DFT results

DFT-r2SCAN predicts that SiSn [P63mc] (+1% biaxial strain in the (0001) plane) has a volume of 27.6 Å³/atom. DFT-PBEsol gives ordered HfIrCoIn₀.₅Ga₀.₅ [No. 115] a volume of 15.1 Å³/atom.